Calculated properties

Q: What does PBE0-D3(BJ)//ωB97X-D3(BJ) give for the gas-phase electron-impact dissociative ionization e + Sc(NCO)₃ → Sc(NCO)₂⁺ + NCO + 2e (remark: not checked against measurements)?
A: The Eth (thermochemical, 0 K) is 11.94 eV.

Q: What does HSE06 on r²SCAN geometries give for an O atom (bonded to 2 In and 1 Ga at 1.80 to 2.16 Å) in amorphous In-Ga oxide (In:Ga = 1:1) (defect-free, quenched sample 4) (remark: such values missed their lab check; a learned potential made the glass)?
A: The oxygen-17 quadrupolar coupling C_Q is 4.79 MHz.

Q: What does DFT (r2SCAN) give for diffusion of the Si vacancy along the (114)[1-10] symmetric tilt grain boundary in C11b WSi2 (remark: not checked against measurements)?
A: The defect formation energy at the boundary minus that of the same defect in bulk WSi₂ is -2.15 eV.

Task: estimate the DFT (r2SCAN) result for Mo-site Fe at the energy barrier top for 1/2[11-1] shear on (112) in Mo [Im-3m] (remark: not checked against measurements).
Answer: E_seg at the site nearest the fault plane, negative for binding -0.425 eV